Simulation summary

With PBE, we obtain for AlLa₂O₆Ru (space group R3̄, #148) ([0001] axis strained uniaxially by -1.5%) a total magnetic moment per atom of 0.10 Bohr magnetons per atom. Calculations on NiPt (space group Pm3̄m, #221) (1.5 GPa) with EAM (force field) yield a Hill shear modulus of 41.40 GPa, a Young's modulus (Voigt–Reuss–Hill average) of 116.8 GPa, an elastic modulus C11 of 229.4 GPa, an elastic modulus C12 of 210.5 GPa, an elastic modulus C44 of 97.44 GPa and a νH of 0.410. Calculations on GaN₃ScY (space group P3m1, #156) with PBE yield an E_f of -1.14 eV/atom. With revTPSS, we obtain for antiperovskite CMgNi₃ a mean density of states in a window of roughly ±0.2 eV centred on EF of 0.856 states/eV per atom.